Relaxed structures from a DFT study of a Ge vacancy near the interface of HfO2 on Ge(001)

They can include metastable forms and reference structures, such as a clean host or a free molecule. Learned potentials proposed many of the starting structures, and made any amorphous part.

A periodic cell (Ge175H8Hf74O172), relaxed in HSE06:
429
Lattice="11.3521 11.3521 0 -11.3521 11.3521 0 -0.0988 -0.4446 27.7928" pbc="T T T"
Ge -0.273 20.172 0.426
Ge 0.416 2.461 0.473
Ge -5.509 7.957 0.503
Ge 5.903 7.952 0.481
Ge -0.233 8.727 0.506
Ge 0.347 13.766 0.523
Ge -3.154 16.89 0.521
Ge 3.336 5.004 0.632
Ge -3.224 5.52 0.563
Ge -8.671 11.398 0.621
Ge 2.659 11.383 0.613
Ge 3.289 16.354 0.63
Ge -2.544 11.258 0.709
Ge 8.77 11.33 0.672
Ge -6.211 14.594 0.657
Ge 5.105 14.595 0.663
Ge -1.531 6.998 1.71
Ge -4.264 9.771 1.728
Ge 7.099 9.796 1.716
Ge -1.509 18.405 1.671
Ge 1.509 4.089 1.946
Ge 4.248 6.895 1.929
Ge -7.125 12.729 1.932
Ge 4.203 12.72 1.928
Ge 1.467 15.434 1.94
Ge 4.197 18.24 1.945
Ge -1.241 1.413 2.045
Ge 1.333 9.877 1.999
Ge -4.378 15.459 2.031
Ge 1.3 21.261 1.972
Ge -1.255 12.717 2.108
Ge 6.923 15.444 2.07
Ge -0.037 5.586 3.167
Ge -5.667 11.228 3.206
Ge 5.68 11.229 3.201
Ge -0.047 16.969 3.151
Ge -2.859 8.403 3.266
Ge 2.818 8.393 3.276
Ge -2.847 19.778 3.252
Ge 2.774 19.763 3.267
Ge 2.792 14.026 3.448
Ge -2.842 14.099 3.366
Ge 8.514 14.097 3.358
Ge 0.038 11.24 3.54
Ge -11.336 11.277 3.512
Ge -8.536 14.029 3.455
Ge -5.681 16.952 3.456
Ge 5.63 16.954 3.474
Ge -1.42 4.219 4.717
Ge 1.384 6.964 4.665
Ge -7.105 9.837 4.671
Ge 4.263 9.838 4.683
Ge -4.258 12.613 4.704
Ge 7.098 12.606 4.699
Ge -1.419 15.59 4.706
Ge 1.366 18.326 4.675
Ge -4.26 7.042 4.779
Ge 7.111 7.056 4.769
Ge -1.466 9.787 4.774
Ge -7.109 15.491 4.802
Ge 4.215 15.483 4.812
Ge -1.472 21.168 4.769
Ge -9.92 12.675 4.907
Ge 1.44 12.665 4.919
Ge 2.803 5.58 6.137
Ge 0.001 8.374 6.136
Ge 5.694 14.051 6.141
Ge 2.786 16.935 6.149
Ge -0.018 19.744 6.14
Ge -0.024 2.795 6.203
Ge -2.824 5.622 6.173
Ge -5.697 8.457 6.16
Ge 5.672 8.456 6.165
Ge -8.464 11.229 6.209
Ge -2.864 11.243 6.161
Ge 2.896 11.218 6.221
Ge 8.477 11.24 6.186
Ge -5.651 14.064 6.15
Ge -0.023 14.158 6.184
Ge -2.822 16.985 6.176
Ge -4.257 4.159 7.542
Ge -7.137 7.012 7.545
Ge 4.224 7.011 7.536
Ge -1.447 12.694 7.55
Ge -1.46 1.343 7.581
Ge 1.422 4.206 7.609
Ge -1.397 7.008 7.611
Ge -9.939 9.803 7.56
Ge -4.258 9.848 7.592
Ge 1.42 9.79 7.564
Ge 7.076 9.851 7.632
Ge -7.044 12.674 7.609
Ge 4.315 12.664 7.62
Ge -4.248 15.523 7.558
Ge 1.42 15.54 7.618
Ge -1.412 18.378 7.628
Ge -5.702 5.582 8.942
Ge -0.016 11.254 8.928
Ge -0.011 -0.105 8.954
Ge -2.849 2.788 9.008
Ge 2.872 2.772 8.989
Ge 0.027 5.615 9.042
Ge 5.655 5.601 8.957
Ge -8.533 8.409 9.003
Ge 2.824 8.378 8.998
Ge -2.799 8.468 9.011
Ge -5.635 11.259 9.028
Ge -2.821 14.134 8.987
Ge 2.863 14.09 9.006
Ge 0.023 16.97 9.03
Ge 8.529 8.464 9.057
Ge 5.687 11.25 9.081
Ge 1.413 1.329 10.322
Ge -4.263 7.016 10.32
Ge 1.46 12.581 10.345
Ge -1.391 4.186 10.419
Ge 4.266 4.216 10.445
Ge 7.059 7.02 10.395
Ge -7.098 9.834 10.38
Ge 4.162 9.848 10.419
Ge -4.197 12.695 10.409
Ge 7.118 12.718 10.445
Ge -1.361 15.515 10.409
Ge 4.256 15.552 10.433
Ge 1.36 7.087 10.494
Ge -1.32 9.836 10.463
Ge 9.971 9.891 10.5
Ge 1.402 18.4 10.481
Ge -8.531 11.285 11.731
Ge 0.035 2.703 11.788
Ge -2.795 5.701 11.754
Ge -5.683 8.394 11.761
Ge 5.65 8.482 11.805
Ge -2.723 11.334 11.841
Ge 0.098 14.032 11.752
Ge -5.627 14.1 11.804
Ge 5.623 14.064 11.841
Ge -2.781 17.001 11.754
Ge 2.747 5.586 11.861
Ge 2.551 10.992 11.888
Ge 8.615 11.404 11.907
Ge 2.785 16.943 11.873
Ge 0.27 8.717 12.041
Ge 0.049 19.845 11.979
Ge -4.084 4.088 13.1
Ge -4.261 9.921 13.079
Ge 7.045 10.025 13.134
Ge 4.035 12.592 13.091
Ge -7.174 12.739 13.13
Ge -3.958 15.341 13.131
Ge 4.296 6.929 13.197
Ge -7.124 7.007 13.242
Ge 1.315 4.165 13.258
Ge -1.342 7.123 13.266
Ge -9.842 9.988 13.35
Ge -1.202 12.658 13.328
Ge 1.385 15.471 13.257
Ge -1.409 18.369 13.328
Ge -1.272 1.41 13.436
Ge -5.313 16.934 14.242
Ge -5.422 5.659 14.302
Ge -5.816 11.218 14.399
Ge -0.537 5.171 14.484
Ge 8.231 8.416 14.482
Ge 5.48 11.292 14.501
Ge -0.455 16.451 14.484
Ge 2.695 2.655 14.618
Ge -2.245 3.36 14.589
O 6.917 7.155 14.648
Ge -3.099 8.377 14.555
Ge -8.13 8.783 14.623
Ge -2.09 14.586 14.587
O -4.514 7.224 14.709
Ge 2.711 13.929 14.661
Ge 0.378 0.218 14.93
Ge 0.405 11.572 15.149
O -6.937 10.059 15.224
O 4.441 10.172 15.32
Ge 3.721 7.457 15.508
H -5.032 11.907 15.525
H 6.318 12.147 15.51
O 1.618 1.469 15.567
O 1.575 12.897 15.701
O 3.867 14.543 15.759
O -7.578 14.699 15.771
H -0.057 5.429 15.903
H -0.039 16.69 15.924
O -5.446 5.242 16.026
O -5.465 16.626 15.995
O -8.692 8.484 16.232
O 8.016 8.803 16.216
O -2.676 3.085 16.281
O 3.07 5.98 16.291
O 2.532 8.502 16.278
O -3.291 8.824 16.281
O 11.014 10.852 16.339
O -2.467 14.306 16.331
O 3.091 17.067 16.264
O -0.598 11.413 16.618
O -2.859 17.262 16.648
O -2.868 5.993 16.733
O 4.954 7.975 16.713
Hf -4.727 7.133 16.846
Hf 6.789 7.106 16.809
O 0.137 19.198 16.899
O -0.146 8.129 17.139
O -6.307 8.157 17.189
Hf 3.977 9.931 17.288
O -3.358 11.799 17.319
O -9.192 10.7 17.392
O 4.204 12.013 17.384
O -7.024 12.053 17.363
Hf 4.065 15.771 17.394
Hf 1.91 18.21 17.379
Hf -3.841 4.216 17.493
Hf 4.096 4.444 17.466
Hf -7.274 9.872 17.519
O 1.976 10.637 17.518
O 8.096 11.905 17.542
O 5.81 14.397 17.506
O -5.534 14.474 17.5
Hf -3.753 15.519 17.465
Hf 1.618 7.084 17.564
Hf -8.975 12.642 17.834
O 2.29 3.363 17.874
O 0.18 5.738 17.945
Hf 6.144 12.468 17.912
O 2.274 14.628 17.932
O 0.27 17.001 17.916
Hf 0.443 21 17.897
O 6.028 10.275 17.967
Hf -5.121 12.54 18.006
Hf 2.324 12.6 18.014
Hf -1.58 12.889 18.063
Hf -1.437 18.221 18.068
Hf -3.268 9.887 18.181
Hf 0.126 9.932 18.211
Hf 8.169 9.935 18.152
O -5.28 10.375 18.243
Hf -1.615 6.847 18.275
O -5.405 17.046 18.336
O -1.46 20.256 18.335
O -5.513 5.655 18.352
O 7.702 7.72 18.519
O 0.428 1.302 18.599
O -3.735 7.756 18.55
Hf -1.685 1.629 18.652
O 2.814 5.726 18.759
O 0.435 12.52 18.771
O -3.32 13.903 18.822
O -0.884 14.74 18.834
O 2.84 16.943 18.802
O 1.966 19.669 18.797
O -0.91 3.59 18.914
O -1.651 11.073 18.938
O -3.058 5.311 19.008
O 1.594 8.357 19.048
O 8.014 14.15 19.017
O -2.901 16.494 18.987
O -1.56 8.786 19.071
Hf 0.949 4.226 19.155
Hf 0.94 15.561 19.155
O 9.669 11.089 19.322
O 3.858 9.745 19.401
O -7.413 9.943 19.544
O -7.135 15.142 19.74
O -10.506 10.299 19.822
O 5.666 12.274 19.806
O -8.53 12.507 19.799
O -5.642 12.393 19.904
O 4.231 15.064 19.93
Hf -4.46 17.789 19.942
Hf -4.607 6.47 19.953
O 2.818 12.407 19.95
O -1.108 18.15 19.988
O 7.52 10.127 20.072
O -1.181 6.234 20.173
O -3.668 10.211 20.177
O 0.468 10.319 20.177
Hf -2.272 15.098 20.45
Hf -2.237 4.126 20.494
O 5.945 8.136 20.489
Hf 5.53 10.217 20.463
O -5.394 8.206 20.564
Hf -5.669 10.287 20.593
Hf 0.832 0.841 20.686
O 1.201 2.895 20.741
Hf 3.4 5.489 20.742
Hf -8.945 9.126 20.692
O -1.332 1.834 20.751
Hf 2.347 9.131 20.787
O 1.233 14.313 20.766
Hf 3.364 16.77 20.793
O 1.287 5.418 20.852
O -1.28 13.049 20.87
Hf -6.996 13.508 20.874
O 1.253 16.845 20.85
Hf -1.8 10.163 20.959
Hf 0.808 12.319 20.96
Hf 4.427 13.418 20.975
Hf 9.166 10.446 21.195
O 3.314 7.382 21.318
O -3.488 16.638 21.277
O 3.337 18.713 21.265
O -3.538 5.502 21.358
O 5.376 5.789 21.416
O -6.023 5.791 21.458
O -0.89 15.88 21.658
Hf -0.465 18.1 21.833
O -1.981 19.969 21.934
O -0.87 4.356 21.976
Hf -0.471 6.655 21.986
O -1.917 8.433 21.956
O -7.221 9.568 22.019
O 4.134 9.584 21.95
O -9.402 10.878 21.993
O 0.829 19.719 22.024
O -3.289 3.149 22.092
O 0.824 8.279 22.068
O 1.915 10.837 22.09
O -3.264 14.329 22.126
O 10.833 11.206 22.177
O 5.327 11.69 22.239
O -5.937 11.65 22.283
O 3.083 4.373 22.395
Hf -6.253 7.753 22.407
Hf 5.142 7.767 22.368
O -0.567 11.059 22.387
O 8.211 11.673 22.438
Hf 1.04 3.957 22.516
O -3.035 11.338 22.456
O -8.16 13.111 22.469
O 3.138 13.124 22.488
O -5.999 14.462 22.483
Hf 0.906 15.365 22.521
O 2.941 15.788 22.529
O 5.268 14.513 22.596
Hf -1.785 1.955 22.81
Hf -4.64 4.541 22.773
O 6.706 9.245 22.777
Hf -1.907 12.956 22.808
Hf -4.593 15.854 22.752
O -4.654 9.155 22.879
O 0.291 13.361 23.056
O 0.282 2.132 23.291
O 6.753 6.725 23.315
Hf -7.747 11.233 23.291
Hf 3.544 11.249 23.341
O -4.679 6.664 23.414
O -1.836 17.853 23.365
Hf 0.576 21.233 23.355
O 0.805 5.811 23.463
O -1.84 6.401 23.494
Hf 0.597 9.747 23.466
O 0.677 17.179 23.476
Hf 8.329 8.211 23.699
Hf -3.021 8.142 23.753
Hf -4.612 11.057 23.827
Hf 6.657 11.136 23.809
Hf -7.531 14.582 23.918
Hf 3.67 14.583 23.982
O 2.485 9.667 24.194
O -8.95 9.815 24.248
O -6.836 7.496 24.331
O 4.604 7.497 24.31
O -1.038 20.451 24.395
O -1.92 3.399 24.463
O -1.009 8.93 24.477
O -1.664 14.766 24.459
O 1.852 3.711 24.556
O 1.634 15.006 24.587
O 4.908 4.723 24.689
O -6.415 10.483 24.682
O 4.915 10.477 24.664
O 9.343 12.341 24.657
O -4.062 12.858 24.71
O -3.942 16.004 24.654
O -4.111 4.566 24.751
O -1.505 12.312 24.782
O 6.725 12.913 24.85
O 7.967 9.944 24.904
O 2.814 12.71 24.853
O -8.29 12.779 24.889
O 4.685 16.082 24.862
O -3.298 9.898 24.954
O -11.051 11.238 25.026
Hf 0.8 13.035 25.04
Hf -2.012 16.759 25.028
Hf 1.081 1.758 25.149
Hf -2.112 5.349 25.168
O 0.457 10.993 25.168
Hf -5.401 6.263 25.312
Hf 6.085 6.305 25.251
Hf 1.425 5.703 25.422
Hf 1.398 17.082 25.41
O -3.33 6.996 25.526
O -3.262 18.399 25.469
Hf 3.639 8.812 25.594
Hf -7.76 8.851 25.583
Hf 9.744 10.624 25.585
Hf -1.508 10.48 25.668
Hf 8.252 13.694 25.735
O 2.179 7.47 25.785
Hf -2.652 13.67 25.826
O 2.13 18.866 25.762
O -0.384 5.676 26.108
O -0.388 17.108 26.138
O -0.147 2.449 26.631
O 5.243 7.797 26.643
O -6.181 7.794 26.667
O -0.365 13.676 26.694
O 2.592 4.838 26.853
O -2.708 15.48 26.943
O 2.508 16.217 26.875
H 0.323 19.371 26.916
O -2.785 4.096 26.984
H 0.357 7.906 26.998
O -2.713 11.819 27.034
O 8.526 11.926 27.021
H -5.84 13.755 27.038
H 5.504 13.762 27.049
O -8.016 9.938 27.248
O 3.322 9.945 27.222
O -1.434 9.657 27.649
O 9.874 9.76 27.576
O -9.819 12.185 27.603
O -4.637 17.4 27.607
O -4.706 6.038 27.651
O 1.467 12.168 27.667

A periodic cell (Ge175H8Hf74O172, charge -1, net moment 1 μB), relaxed in HSE06:
429
Lattice="11.3521 11.3521 0 -11.3521 11.3521 0 -0.0988 -0.4446 27.7928" pbc="T T T"
Ge -0.278 20.176 0.428
Ge 0.422 2.465 0.473
Ge -5.507 7.958 0.502
Ge 5.903 7.953 0.478
Ge -0.231 8.728 0.509
Ge 0.348 13.766 0.522
Ge -3.156 16.89 0.519
Ge 3.338 5.007 0.634
Ge -3.222 5.521 0.562
Ge -8.667 11.401 0.621
Ge 2.66 11.384 0.611
Ge 3.289 16.355 0.631
Ge -2.541 11.259 0.709
Ge 8.767 11.336 0.67
Ge -6.21 14.597 0.66
Ge 5.105 14.596 0.665
Ge -1.529 6.999 1.713
Ge -4.261 9.772 1.73
Ge 7.098 9.798 1.716
Ge -1.513 18.405 1.674
Ge 1.511 4.092 1.949
Ge 4.249 6.898 1.932
Ge -7.121 12.732 1.936
Ge 4.203 12.719 1.929
Ge 1.467 15.434 1.941
Ge 4.199 18.242 1.945
Ge -1.239 1.417 2.042
Ge 1.335 9.879 2.002
Ge -4.377 15.461 2.035
Ge 1.301 21.264 1.969
Ge -1.253 12.717 2.111
Ge 6.925 15.446 2.07
Ge -0.034 5.589 3.173
Ge -5.662 11.231 3.211
Ge 5.678 11.228 3.204
Ge -0.05 16.968 3.153
Ge -2.856 8.405 3.271
Ge 2.819 8.395 3.283
Ge -2.851 19.779 3.255
Ge 2.774 19.766 3.264
Ge -2.841 14.099 3.371
Ge 8.517 14.099 3.358
Ge 0.04 11.24 3.545
Ge -11.334 11.28 3.51
Ge -8.532 14.035 3.46
Ge 2.79 14.025 3.451
Ge -5.681 16.955 3.461
Ge 5.631 16.956 3.475
Ge -1.42 4.222 4.72
Ge 1.384 6.968 4.675
Ge -7.104 9.838 4.671
Ge 4.262 9.84 4.693
Ge -4.252 12.613 4.715
Ge 7.099 12.608 4.698
Ge -1.418 15.587 4.714
Ge 1.365 18.328 4.671
Ge -4.258 7.043 4.782
Ge 7.106 7.06 4.779
Ge -1.462 9.787 4.783
Ge -7.109 15.499 4.813
Ge 4.217 15.483 4.812
Ge -1.471 21.171 4.767
Ge -9.919 12.678 4.907
Ge 1.441 12.664 4.927
Ge 5.694 14.05 6.141
Ge 2.783 16.937 6.143
Ge -0.019 19.745 6.138
Ge -0.021 2.799 6.205
Ge -2.821 5.625 6.178
Ge 2.804 5.589 6.154
Ge 0.004 8.377 6.151
Ge -5.695 8.461 6.161
Ge 5.666 8.458 6.181
Ge -8.463 11.231 6.209
Ge -2.856 11.243 6.176
Ge 2.895 11.219 6.235
Ge 8.478 11.239 6.184
Ge -5.65 14.067 6.156
Ge -0.023 14.153 6.196
Ge -2.824 16.984 6.179
Ge -4.256 4.159 7.54
Ge -7.138 7.013 7.538
Ge -1.459 1.343 7.576
Ge 1.415 4.213 7.619
Ge -1.398 7.007 7.623
Ge 4.208 7.03 7.567
Ge -9.938 9.804 7.559
Ge -4.252 9.841 7.601
Ge 1.42 9.793 7.586
Ge 7.074 9.86 7.636
Ge -7.044 12.674 7.614
Ge -1.43 12.681 7.578
Ge 4.319 12.668 7.627
Ge -4.248 15.525 7.567
Ge 1.428 15.541 7.617
Ge -1.413 18.379 7.628
Ge -5.705 5.586 8.936
Ge -0.012 -0.104 8.952
Ge -2.845 2.785 9.004
Ge 2.871 2.775 8.992
Ge 5.651 5.606 8.963
Ge -8.532 8.409 9.001
Ge -2.787 8.477 9.03
Ge 0.002 11.249 8.978
Ge -5.631 11.259 9.03
Ge -2.818 14.132 8.993
Ge 2.857 14.09 9.011
Ge 0.023 16.968 9.025
Ge 0.035 5.629 9.063
Ge 2.813 8.398 9.05
Ge 8.525 8.465 9.054
Ge 5.681 11.245 9.092
Ge 1.41 1.331 10.323
Ge -4.265 7.01 10.314
Ge -1.398 4.188 10.416
Ge 7.052 7.03 10.401
Ge -7.095 9.831 10.38
Ge 1.524 12.557 10.382
Ge -4.191 12.689 10.416
Ge 7.118 12.723 10.439
Ge -1.354 15.513 10.412
Ge 4.266 15.55 10.427
Ge 4.26 4.22 10.452
Ge 1.31 7.127 10.543
Ge -1.281 9.787 10.51
Ge 4.126 9.915 10.464
Ge 9.969 9.89 10.497
Ge 1.403 18.396 10.477
Ge -8.531 11.285 11.728
Ge 0.118 14.025 11.737
Ge -2.78 17.003 11.748
Ge 0.028 2.704 11.79
Ge -2.83 5.671 11.759
Ge -5.678 8.391 11.762
Ge 5.636 8.505 11.794
Ge -2.712 11.316 11.834
Ge -5.627 14.099 11.803
Ge 5.643 14.08 11.847
Ge 2.728 5.595 11.854
Ge 8.609 11.4 11.902
Ge 2.785 16.935 11.866
Ge 2.515 10.977 12.033
Ge 0.049 19.843 11.974
Ge 0.272 8.723 12.207
Ge 4.068 12.62 13.04
Ge -4.084 4.073 13.112
Ge -4.249 9.909 13.086
Ge 7.037 10.032 13.138
Ge -7.171 12.735 13.13
Ge -3.956 15.343 13.127
Ge 4.294 6.931 13.182
Ge -7.126 6.999 13.236
Ge -1.384 7.075 13.218
Ge 1.307 4.168 13.261
Ge -9.839 9.984 13.347
Ge -1.194 12.657 13.312
Ge 1.392 15.461 13.255
Ge -1.409 18.369 13.325
Ge -1.278 1.4 13.433
Ge -5.313 16.938 14.231
Ge -5.428 5.647 14.306
Ge -5.812 11.207 14.394
Ge -0.561 5.162 14.476
Ge 8.231 8.421 14.477
Ge 5.477 11.325 14.494
Ge -0.448 16.449 14.475
Ge 2.691 2.653 14.612
Ge -2.243 3.341 14.6
O 6.922 7.154 14.647
Ge -3.1 8.339 14.552
Ge -8.128 8.776 14.619
Ge 2.742 13.916 14.643
Ge -2.082 14.582 14.574
O -4.551 7.227 14.72
Ge 0.375 0.213 14.924
Ge 0.411 11.569 15.119
O -6.935 10.051 15.228
O 4.444 10.197 15.317
Ge 3.717 7.453 15.494
H -5.04 11.907 15.524
H 6.323 12.148 15.528
O 1.617 1.463 15.567
O 1.596 12.881 15.682
O 3.86 14.539 15.779
O -7.587 14.69 15.776
H -0.074 5.436 15.89
H -0.04 16.695 15.916
O -5.453 5.235 16.035
O -5.465 16.625 15.987
O -8.696 8.485 16.23
O 8.016 8.802 16.217
O -2.669 3.071 16.3
O 3.07 5.979 16.289
O 2.531 8.499 16.271
O -3.298 8.811 16.281
O 11.013 10.851 16.339
O -2.461 14.303 16.324
O 3.089 17.07 16.269
O -0.59 11.418 16.602
O -2.86 17.261 16.646
O -2.879 5.99 16.733
O 4.953 7.978 16.699
Hf -4.739 7.13 16.849
Hf 6.785 7.105 16.802
O 0.132 19.201 16.9
O -0.151 8.13 17.134
O -6.321 8.147 17.212
Hf 3.972 9.929 17.272
O -3.362 11.794 17.305
O -9.196 10.699 17.396
O 4.2 12.01 17.383
O -7.027 12.053 17.361
Hf 4.061 15.771 17.397
Hf 1.906 18.212 17.378
Hf -3.843 4.215 17.492
Hf 4.093 4.445 17.459
Hf -7.279 9.87 17.515
O 1.974 10.632 17.514
O 8.09 11.901 17.538
O 5.811 14.396 17.516
O -5.534 14.473 17.494
Hf -3.751 15.514 17.452
Hf 1.613 7.084 17.555
Hf -8.977 12.645 17.82
O 2.285 3.366 17.875
O 0.176 5.74 17.944
Hf 6.138 12.464 17.899
O 2.262 14.631 17.934
O 0.265 17.005 17.919
Hf 0.437 21.002 17.895
O 6.022 10.266 17.981
Hf -5.122 12.538 17.997
Hf 2.317 12.602 17.991
Hf -1.58 12.887 18.037
Hf 8.167 9.932 18.147
Hf -1.442 18.222 18.064
Hf -3.271 9.883 18.169
Hf 0.123 9.935 18.197
O -5.282 10.373 18.239
Hf -1.62 6.847 18.271
O -5.413 17.048 18.33
O -1.463 20.254 18.343
O -5.518 5.653 18.361
O 7.701 7.715 18.515
O 0.427 1.303 18.595
Hf -1.688 1.633 18.638
O -3.738 7.753 18.552
O 2.808 5.727 18.757
O 0.432 12.517 18.762
O -3.32 13.895 18.811
O -0.886 14.735 18.828
O 2.831 16.946 18.805
O 1.963 19.671 18.798
O -0.91 3.591 18.913
O -1.653 11.072 18.92
O -3.06 5.309 19.007
O 1.588 8.352 19.043
O 8.017 14.15 19.024
O -2.908 16.486 18.981
O -1.563 8.785 19.068
Hf 0.947 4.231 19.153
Hf 0.933 15.562 19.155
O 9.669 11.093 19.309
O 3.85 9.739 19.39
O -7.414 9.946 19.543
O -7.135 15.145 19.735
O -10.512 10.299 19.823
O 5.664 12.274 19.796
O -8.533 12.51 19.791
O -5.643 12.394 19.897
O 2.812 12.411 19.935
O 4.225 15.067 19.924
Hf -4.462 17.783 19.934
Hf -4.608 6.468 19.953
O -1.119 18.146 19.987
O 7.523 10.125 20.071
O -1.184 6.233 20.171
O -3.667 10.212 20.17
O 0.46 10.318 20.168
Hf 5.528 10.214 20.439
Hf -2.275 15.088 20.443
Hf -2.24 4.122 20.492
O 5.946 8.134 20.482
O -5.393 8.207 20.565
Hf -5.668 10.287 20.587
Hf 0.833 0.845 20.677
O -1.329 1.83 20.746
O 1.203 2.898 20.74
Hf 3.399 5.491 20.738
Hf -8.946 9.128 20.689
Hf 2.346 9.129 20.776
O 1.23 14.314 20.764
Hf 3.36 16.772 20.793
O 1.284 5.422 20.853
Hf -1.798 10.16 20.947
Hf 0.808 12.318 20.947
O -1.279 13.045 20.869
Hf -6.999 13.508 20.864
O 1.248 16.849 20.854
Hf 4.422 13.416 20.961
Hf 9.173 10.452 21.185
O 3.313 7.383 21.314
O -3.492 16.63 21.27
O 3.335 18.714 21.265
O -3.542 5.496 21.358
O 5.374 5.79 21.413
O -6.027 5.791 21.459
O -0.894 15.875 21.651
Hf -0.463 18.098 21.827
O 4.137 9.586 21.936
O -1.978 19.977 21.931
O -0.87 4.352 21.974
Hf -0.47 6.654 21.982
O -1.918 8.433 21.951
O -7.219 9.567 22.017
O -9.401 10.879 21.989
O 0.828 19.719 22.023
O -3.289 3.146 22.094
O 0.822 8.278 22.062
O 1.915 10.835 22.078
O -3.264 14.324 22.124
O 10.836 11.211 22.177
O 5.328 11.691 22.231
O -5.933 11.647 22.28
O 3.083 4.372 22.39
Hf -6.253 7.752 22.406
Hf 5.145 7.769 22.362
O -0.567 11.056 22.381
O 8.215 11.672 22.432
Hf 1.041 3.958 22.516
O -3.034 11.335 22.454
O -8.157 13.11 22.463
O 3.137 13.121 22.478
O -5.998 14.46 22.474
Hf 0.901 15.361 22.521
O 2.936 15.786 22.526
O 5.265 14.511 22.586
Hf -4.593 15.853 22.749
Hf -1.78 1.955 22.806
Hf -4.643 4.537 22.773
O 6.707 9.241 22.778
Hf -1.906 12.952 22.805
O -4.653 9.151 22.882
O 0.291 13.358 23.056
O 0.285 2.135 23.294
O 6.755 6.725 23.309
Hf -7.744 11.232 23.286
Hf 3.546 11.246 23.327
O -4.678 6.66 23.413
O -1.837 17.854 23.358
Hf 0.575 21.235 23.352
O 0.805 5.811 23.462
O -1.838 6.401 23.49
Hf 0.598 9.746 23.459
O 0.671 17.174 23.477
Hf 8.331 8.215 23.694
Hf -3.018 8.142 23.75
Hf -4.609 11.056 23.825
Hf 6.657 11.137 23.798
Hf -7.528 14.581 23.91
Hf 3.671 14.579 23.973
O 2.488 9.665 24.183
O -8.95 9.816 24.246
O -6.835 7.496 24.331
O 4.607 7.498 24.304
O -1.037 20.453 24.395
O -1.916 3.401 24.462
O -1.008 8.929 24.473
O -1.661 14.767 24.457
O 1.858 3.713 24.555
O 1.636 15.003 24.587
O -3.939 16.005 24.65
O 4.914 4.723 24.677
O -6.413 10.481 24.679
O 4.915 10.477 24.655
O 9.342 12.345 24.654
O -4.057 12.857 24.708
O -4.108 4.56 24.752
O -1.501 12.31 24.78
O 2.817 12.707 24.845
O 6.723 12.914 24.84
O 4.69 16.079 24.849
O 7.968 9.947 24.899
O -8.284 12.78 24.884
O -3.295 9.897 24.953
O -11.051 11.24 25.025
Hf 0.803 13.032 25.038
Hf -2.009 16.76 25.021
Hf 1.087 1.758 25.15
Hf -2.109 5.348 25.166
Hf 6.088 6.307 25.245
O 0.461 10.99 25.164
Hf -5.399 6.262 25.311
Hf 1.428 5.704 25.421
Hf 1.398 17.079 25.411
O -3.329 6.995 25.523
O -3.26 18.401 25.463
Hf 3.641 8.815 25.588
Hf -7.76 8.851 25.582
Hf 9.743 10.628 25.583
Hf -1.505 10.479 25.666
Hf 8.247 13.699 25.728
O 2.181 7.472 25.778
Hf -2.647 13.67 25.826
O 2.132 18.864 25.758
O -0.382 5.677 26.106
O -0.388 17.106 26.137
O -0.138 2.456 26.63
O 5.243 7.797 26.639
O -6.18 7.794 26.665
O -0.365 13.675 26.691
O 2.597 4.843 26.852
O -2.709 15.479 26.941
O 2.512 16.218 26.873
H 0.313 19.369 26.917
O -2.782 4.097 26.982
H 0.358 7.908 26.999
O -2.709 11.819 27.032
O 8.524 11.931 27.016
H -5.838 13.76 27.04
H 5.503 13.765 27.05
O -8.014 9.942 27.244
O 3.319 9.948 27.214
O -4.705 6.038 27.647
O -1.43 9.658 27.648
O 9.871 9.764 27.572
O -9.812 12.191 27.599
O -4.638 17.4 27.6
O 1.467 12.169 27.662
